Calculated properties

Ru(0001) with a (2×2) overlayer of 0.25 ML O in hcp hollow sites, reaction Ru(EtCp)2 → C14H17Ru* + H* (by C-H scission, on the surface's metal atoms; Ru(EtCp)2 = bis(ethylcyclopentadienyl)ruthenium), slab cell with a surface area of 1.01 nm² / r2SCAN+rVV10 (remark: this method missed its lab check on barriers; crowded by its periodic images) / activation barrier relative to the adsorbed state: 0.41 eV
gas-phase reaction RuCp(dmpd) + NH3 → Ru(dmpd)(NH2) + CpH, dmpd: 2,4-dimethylpentadienyl / transition-state theory on CCSD(T)//PBE0-D3(BJ) (remark: not checked against measurements; the saddle lies below the separated products; the barrier from the reactants' complex may be much higher) / base-10 logarithm of the per-molecule reaction rate in s⁻¹ at 200 °C and p(co-reactant) = 100 Pa: -19.6 / base-10 logarithm of the per-molecule reaction rate in s⁻¹ at 300 °C and p(co-reactant) = 100 Pa: -15.9 / base-10 logarithm of the per-molecule reaction rate in s⁻¹ at 400 °C and p(co-reactant) = 100 Pa: -13.2
gas-phase dissociative electron attachment e⁻ + HfCp2Me2 → HfCp2Me + CH3⁻ / ωB97M-V//ωB97X-D3(BJ) (remark: not checked against measurements) / thermodynamic threshold energy at 0 K: 2.90 eV
diamond cubic Si in Fd-3m, Re on Si's site / HSE06 (remark: spin-orbit coupling matters here, and is left out; less sure for a partly filled d or f shell) / ε(-1/0) − Ev: 0.45 eV / Ec − ε(-1/0): 0.69 eV [measured: Si (Fd-3m): defect level below the conduction band = 0.07 eV (single crystal, for Re, acceptor, DLTS)]
clean NiSi(010) surface (indexed in Pnma with b as the shortest axis), N atom (bonded to 2 C and Si, and to Si of the surface) of intact adsorbed SiH3(NiPr2), surface coverage 0.89 nm⁻² / r2SCAN ΔSCF on r2SCAN+rVV10 geometries (remark: not checked against measurements; the thin slab distorts; the surface is metastable, as it has a lower form) / N 1s core-level shift (CLS) referenced to N coordinated by 2 C and Si in gas-phase SiH3(NiPr2), aligned to the vacuum level by adding the adsorbate-free surface's work function: 0.43 eV / initial-state part of the N 1s shift (relative to N bonded to 2 C and Si in gaseous SiH3(NiPr2), after adding the adsorbate-free surface's work function): 3.10 eV / final-state (screening) part of the N 1s shift (relative to N bonded to 2 C and Si in gaseous SiH3(NiPr2), after adding the adsorbate-free surface's work function): -2.67 eV
ZrO2 (polar orthorhombic Pca2₁) doped with La on 12.5% of the cation sublattice and charge-balanced by vacancies on 3.12% of O sites, (001) film, equibiaxial strain +2%, one SQS realization, cell contents Zr28La4O62 / r2SCAN+rVV10 (remark: not checked against measurements; the polar phase is strongly distorted) / lattice parameter a: 5.380 Å / lattice parameter b: 5.243 Å / cell parameter c: 5.133 Å
oxygen monovacancy in the near-interface region of HfO2/SiO2 on (001) Si0.75Ge0.25 under Si-matched in-plane strain, 2.6 Å into the amorphous SiO2 from interface 1, the upper (001) face of Si0.75Ge0.25 against SiO2, total charge 0, reaction: among the atoms of Si-Si + H2, a step that breaks H-H and forms Hf-O, Si-H and Si-H / r2SCAN + harmonic transition-state theory (remark: one path at one site in one model; a more direct path may be much lower; only H's modes are counted; no tunnelling; not checked against measurements) / reverse H/D kinetic isotope effect at 125 °C: 2.5 / reverse H/D kinetic isotope effect at 400 °C: 1.8
rearranged clean β-Ga2O3(010) + 7.3 adsorbed HF per nm², reaction HF(g) → HF(surface, split or whole), A = 1.37 nm² per surface cell / r2SCAN+rVV10 (remark: not checked against measurements; a rebuilt layer, which a real surface needn't reach) / mean energy change of the reaction on going from zero to this coverage: -1.91 eV / mean energy of reaction for raising the coverage from 5.1 per nm² to this value: -1.45 eV
wurtzite-structure AlN containing 16.7 at.% magnesium and 16.7 at.% zirconium relative to total cations, (0001) film, equibiaxial strain 0%, one SQS realization, cell contents Al32Mg8Zr8N48 / PBEsol (remark: the same calculation in HSE06 missed its lab check) / computed bandgap (counting any defect levels): 2.0 eV
gaseous Hf(OMe)4(C2H4) / PBE0-D3(BJ) / dipole moment μ: 0.53 D / E_HOMO: -7.42 eV / computed HOMO/LUMO gap, ΔEH-L: 7.19 eV / zero-point energy (ZPE): 569.7 kJ mol⁻¹ / S° at T = 298 K: 646 J/(mol K) / harmonic frequency of the strongest IR band: 1231 cm-1
a Si dangling bond (backed by three O) near the interface of SiO2 on Si(001) (model 4), 3.8 Å into the amorphous SiO2 from interface 1 / HSE06 (remark: one site in one model; one charge is only metastable; this method missed its lab check) / E(0/-1) − EV, with EV of amorphous SiO2: 5.58 eV / EC − Et (0/-1, a-SiO2): 1.90 eV
amorphous InGaZnO_x (In/Ga/Zn molar ratio 3/1/2), In atom (neighbours O at 2.09, 2.12, 2.15, 2.16 and 2.16 Å; nearest metal In at 3.17 Å; 5.38 Å from the defect) at an O vacancy (charge +1; the missing O was bonded to 1 In, 2 Ga and 1 Zn; nearest metals In at 1.8 Å, Ga at 2.1 Å, Zn at 2.1 Å, Ga at 2.2 Å and In at 3.8 Å) / HSE06 on r2SCAN geometries (remark: not checked against measurements; a learned potential made the glass; it may ionize in a larger cell; this method's Ga and In couplings were 30 to 70% too small in two measured radicals; the isotropic part lacks core polarization; this form is never the stable one in HSE06) / ¹¹⁵In hyperfine tensor average (Axx + Ayy + Azz)/3: 112 MHz / ¹¹⁵In HFCC (smallest-magnitude principal component): 110 MHz / A_mid(¹¹⁵In) (hyperfine principal value of intermediate magnitude): 111 MHz / principal hyperfine parameter Aii of ¹¹⁵In (largest in magnitude): 116 MHz
monoclinic Hf0.5Zr0.5O2 (P21/c) with Mg on 3.12% of its metal sites, 1.56% of its O sites vacant as charge compensation and an extra 3.12% vacant without it, zero pressure, one Zr16Hf15MgO61 SQS / r2SCAN+rVV10 / monoclinic β angle: 99.1 ° / V/N_cation: 34.51 Å³
N2H4* → NH2NH* + H* on Rh(211) / RPBE//rev-vdW-DF2 / forward barrier Ea,fwd, referenced to the adsorbed reactant: 0.85 eV / ETS relative to the gas-phase reactant: -0.08 eV
a free-standing (-111) film of 6 cation layers cut from monoclinic (P21/c) Hf0.5Zr0.5O2, Hf and Zr in alternate planes, bare, doped with 1 La for Hf and 1 interstitial H per 44 Å² cell, dopants in the middle layers / one-shot HSE06 on r2SCAN+rVV10 orbitals and geometries (remark: not checked against measurements; the k-mesh can miss a band edge) / ionisation energy on the higher-vacuum-level side: 7.58 eV / IE (lower-E_vac face): 6.92 eV / electron affinity (EA) at the higher-vacuum-level face: 3.01 eV / electron affinity χ at the face with the lower vacuum level: 2.35 eV / computed bandgap (counting any surface states): 4.6 eV
RhSi in Pnma, orthorhombic, hydrogen diffusing interstitially / RPBE on rescaled r2SCAN geometries (remark: not checked against measurements) / migration energy for three-dimensional diffusion excluding zero-point energy: 0.45 eV / activation energy for three-dimensional migration including r2SCAN zero-point energy: 0.48 eV